First-principles data

| Formula | Symmetry | Case | Functional | Remark | Three-axis-averaged transverse orbital Δρ/ρ(0) at Bℓ = 100 T nm (ℓ the mean free path) [%] | Three-axis-averaged transverse orbital Δρ/ρ(0) at Bℓ = 1000 T nm (ℓ the mean free path) [%] | Orbital magnetoresistance with field parallel to current (average of three axes, B times mean free path = 100 T nm) [%] | Orbital magnetoresistance with field parallel to current (average of three axes, B times mean free path = 1000 T nm) [%] |
|---|---|---|---|---|---|---|---|---|
| Os3LuB2 | P6/mmm | cell and coordinates from the r²SCAN meta-GGA | HSE06 + Boltzmann transport with a constant mean free path | not checked against measurements | 2.2 | 46 | 1.1 | 20 |
| SrCdGe | Pnma | r2SCAN structure, axes b < a < c | r2SCAN+SOC + Boltzmann transport with a constant mean free path | not checked against measurements; its Fermi surface is small, so slight doping could change this greatly | 6.5 | 180 | 1.8 | 15 |
| Al4Zr2C5 | R-3m | cell and coordinates from the r²SCAN meta-GGA | HSE06 + Boltzmann transport with a constant mean free path | not checked against measurements | 1.4 | 52 | 0.49 | 8.5 |
| PtZr6Sb2 | P-62m | cell and coordinates from the r²SCAN meta-GGA | r2SCAN+SOC + Boltzmann transport with a constant mean free path | not checked against measurements | 1.1 | 46 | 0.65 | 23 |